Computed values

tetragonal Hf2Si [I4/mcm, no. 140] was studied in r²SCAN, where its bulk modulus K equals 148 GPa.
Within r²SCAN, orthorhombic NbTiB2 [Amm2, no. 38] is found to have a bulk modulus K of 244 GPa.
Within r²SCAN, monoclinic V5Ta9Ti4Ge6C12 [Cm, no. 8] is found to have a bulk modulus K of 223 GPa.
tetragonal Al2HgMg4Te8 [I-4m2, no. 119] was studied in r²SCAN+rVV10, where its bulk modulus K equals 35 GPa.
Within r²SCAN, LuScO3 [R3c] is found to have a bulk modulus K of 171 GPa.
Within r²SCAN, orthorhombic NiCo3 [Pmma, no. 51] is found to have a bulk modulus K of 227 GPa.
RuC3O3Br2 [C2/m] was studied in r²SCAN+rVV10, where its bulk modulus K equals 13 GPa.
hexagonal CuY3GeS7 [P6_3, no. 173] was studied in r²SCAN, where its bulk modulus K equals 66 GPa.